DFT results

At the DFT (LDA) level, Na substituting for In in phi-AgIn2 (I4/mcm) (1 in 16) (remark: doubtful: it includes the strain energy of another functional's geometry) shows an energy of substitution of -0.22 eV.
According to DFT (r2SCAN), ordered HfSi0.5Ge0.5O4 (I-4m2, no. 119) has a bulk modulus B_0 of 234 GPa.
At the r²SCAN+SOC level, MgSc2Au (P4/mmm, no. 123) shows an average DOS within approximately ±0.4 eV of the Fermi level of 0.577 states/eV per atom.
At the DFT-PBEsol level, La3CeCu2O8 (Amm2, no. 38) shows a crystal density of 7.075 g/cm3, a mean NN distance of 2.168 angstrom, a unit cell dimension a of 5.606 angstrom, a lattice parameter b of 5.608 angstrom, a c of 12.12 angstrom and an avg. distance from La to its 4 NNs of 2.390 angstrom.